At the r²SCAN+U level, CuO in No. 180 shows a net moment of 0.00 μB/atom.